1. an isolated pair of neutral Fe and Ta atoms, lowest electronic state found, relative to the separate atoms: scalar-relativistic Hartree-Fock (remark: not checked against measurements; lacks spin-orbit coupling, which matters here) E$_{int}$ at R = 1.6 Å 10.07 eV, E$_{int}$ at R = 1.8 Å 5.330 eV
2. an isolated pair of neutral Be and Nb atoms, lowest electronic state found, relative to the separate atoms: scalar-relativistic Hartree-Fock (remark: not checked against measurements) E$_{int}$ at R = 0.1 Å 11195.9 eV, E$_{int}$ at R = 0.125 Å 7718.7 eV, E$_{int}$ at R = 0.15 Å 5577.8 eV, E$_{int}$ at R = 0.2 Å 3250.7 eV, E$_{int}$ at R = 0.25 Å 2113.3 eV, E$_{int}$ at R = 0.3 Å 1452.3 eV
3. pair of neutral Cu and La atoms in vacuum, lowest electronic state found, relative to the separate atoms: scalar-relativistic PBE0 (remark: not checked against measurements) E$_{int}$ at R = 0.7 Å 731.1 eV, E$_{int}$ at R = 0.8 Å 430.9 eV, E$_{int}$ at R = 0.9 Å 254.1 eV, E$_{int}$ at R = 1 Å 152.9 eV, E$_{int}$ at R = 1.1 Å 94.44 eV, E$_{int}$ at R = 1.2 Å 59.48 eV
4. an isolated pair of neutral Cs and Bi atoms, lowest electronic state found, relative to the separate atoms: scalar-relativistic MP2 (remark: not checked against measurements) E$_{int}$ at R = 0.45 Å 6736.0 eV, E$_{int}$ at R = 0.5 Å 4914.2 eV, E$_{int}$ at R = 0.6 Å 2746.6 eV, E$_{int}$ at R = 0.7 Å 1611.6 eV, E$_{int}$ at R = 0.8 Å 1000.9 eV, E$_{int}$ at R = 0.9 Å 636.1 eV